Computed values

Formula  Space group  Case  Theory  Result
PbCO<sub>2</sub>Cl  C2/m  -2% biaxial strain in the (010) plane  MACE-MPA-0 (machine-learned potential)  energy difference ΔE with respect to the unstrained lattice 1.762 meV/atom; mean in-plane stress (negative in compression) -0.919 GPa
Zn<sub>2</sub>STe  P-4m2  -0.8% uniaxial strain along [001]  PET-OMAD-S+D3(BJ) (machine-learned potential)  energy difference ΔE with respect to the unstrained lattice 0.266 meV/atom; uniaxial stress σ (positive in tension) -0.443 GPa